Computed values

formula & symmetry & system & theory & result \\
\hline
Sc3Pt2Mg & P4/mmm & - & DFT-PBEsol & lowest ω$_{opt}$(Γ) (< 0 if imaginary) 66.07 cm^-1 \\
Cs$_{2}$Mg$_{2}$SnTe$_{4}$ (cesium magnesium tin telluride) & C2/m & - & PET-OMAD-S (machine-learned potential) & lowest ω$_{opt}$(Γ) (< 0 if imaginary) 40.63 cm^-1 \\
Zn-Al compound Zn$_{3}$Al & I4/mmm & - & r2SCAN+rVV10 & lowest ω$_{opt}$(Γ) (< 0 if imaginary) 120.5 cm^-1 \\
stannite Cu2ZnSiTe4 & I-42m & - & DFT-r2SCAN & lowest ω$_{opt}$(Γ) (< 0 if imaginary) 57.03 cm^-1 \\
In3Al4As7 & R3m & - & DFT-PBEsol & lowest ω$_{opt}$(Γ) (< 0 if imaginary) 29.24 cm^-1 \\
alpha-KrF$_{2}$ & - & - & SevenNet-0+D3(BJ) (machine-learned potential) & lowest ω$_{opt}$(Γ) (< 0 if imaginary) 62.99 cm^-1 \\
CaMg$_{2}$Al$_{2}$N$_{4}$ (calcium magnesium aluminum nitride) & Cm & - & PET-MAD-S 1.6 (machine-learned potential) & lowest ω$_{opt}$(Γ) (< 0 if imaginary) 121.1 cm^-1 \\
orthorhombic Ba$_{2}$In$_{2}$O$_{5}$ & - & - & DFT-r2SCAN & lowest ω$_{opt}$(Γ) (< 0 if imaginary) 79.67 cm^-1 \\
Y-Ag compound Y$_{2}$Ag$_{3}$ & I4/mmm & lattice fixed to that of Sc$_{2}$Ag$_{3}$ & DFT-PBEsol & lowest ω$_{opt}$(Γ) (< 0 if imaginary) 106.4 cm^-1 \\
RhBr$_{3}$ (rhodium bromide) & C2/m & at 1 GPa & PET-MAD-S 1.6+D3(BJ) (machine-learned potential) & lowest ω$_{opt}$(Γ) (< 0 if imaginary) 74.82 cm^-1 \\
Sr$_{2}$MnO$_{2}$Cl$_{2}$ & I4/mmm & -0.8% uniaxial strain parallel to [001] & PET-OMat-S (machine-learned potential) & lowest ω$_{opt}$(Γ) (< 0 if imaginary) 80.49 cm^-1 \\
Ni$_{2}$SnSb (nickel tin antimonide) & R-3m & lattice fixed to that of Au$_{2}$SnSb & DFT-r2SCAN & lowest ω$_{opt}$(Γ) (< 0 if imaginary) -89.39 cm^-1 \\
D022 VNi$_{3}$ & - & [100], [001] shear strain component = +3.38% & DFT-HSE06 & lowest ω$_{opt}$(Γ) (< 0 if imaginary) 194.9 cm^-1 \\
Ti-Pd-Cd compound Ti$_{6}$PdCd & Pm-3 & - & PET-MAD-S 1.6 (machine-learned potential) & lowest ω$_{opt}$(Γ) (< 0 if imaginary) 119.6 cm^-1 \\
Sr$_{2}$AsI & R-3m & +1.5% uniaxial strain parallel to [1-100] & DFT-PBEsol & lowest ω$_{opt}$(Γ) (< 0 if imaginary) 57.31 cm^-1 \\
AgGeTaO$_{5}$ & C2/c & - & DFT-r2SCAN & lowest ω$_{opt}$(Γ) (< 0 if imaginary) 18.13 cm^-1; direction-averaged optical dielectric constant 4.293; orientationally averaged refractive index in the long-wavelength limit 2.072 \\